Within r2SCAN+rVV10 on r2SCAN geometries, (010) cleavage of ZrO2 in P21/c, monoclinic (baddeleyite form, cell edges a < b < c, 99° between a and c, bulk layer spacing 0.08 Å at the cut, each face ending in oxygen) (remark: not checked against measurements) is found to have an unrelaxed work of separation (both surfaces combined) of 6.28 J m-2 and an ideal cleavage strength (rigid separation, estimated at the opening where the r2SCAN stress peaks) of 43.8 GPa.
Cleavage on the (111) plane of NbC in Fm-3m (cut between atomic planes 1.29 Å apart, with C outermost on one side and Nb on the other) was studied in r2SCAN+rVV10 on r2SCAN geometries (remark: not checked against measurements; r2SCAN probably overstates the clean faces' magnetism), where its unrelaxed work of separation (both surfaces combined) equals 10.48 J m-2 and its ideal cleavage strength (rigid separation, estimated at the opening where the r2SCAN stress peaks) equals 67.0 GPa.
Within PBEsol on rescaled r2SCAN geometries, (310) cleavage of C in Fd-3m, cubic (each fracture surface keeps part of the same atomic plane) (remark: not checked against measurements; may be of another magnetic state; this cut was chosen for its relaxed work, and a flat one may break fewer bonds) is found to have an unrelaxed work of separation (both surfaces combined) of 16.87 J m-2 and an ideal cleavage strength (rigid separation, estimated at the opening where the r2SCAN stress peaks) of 186.1 GPa.
Within PBEsol on rescaled r2SCAN geometries, (110) cleavage of ZrBaO3 in Pm-3m, cubic (ideal cubic perovskite, cut sharing one atomic plane between the two sides, O terminating both halves) (remark: not checked against measurements; this cut was chosen for its relaxed work, and a flat one may break fewer bonds) is found to have an unrelaxed work of separation (both surfaces combined) of 4.36 J m-2 and an ideal cleavage strength (rigid separation, estimated at the opening where the r2SCAN stress peaks) of 27.9 GPa.
Cleavage on the (111) plane of InAs in F-43m (cut between atomic planes 2.65 Å apart, with In outermost on one side and As on the other) was studied in r2SCAN (remark: not checked against measurements; may depend on the slab's thickness), where its unrelaxed work of separation (both surfaces combined) equals 2.18 J m-2 and its ideal work of separation per severed bond (no relaxation) equals 2.20 eV.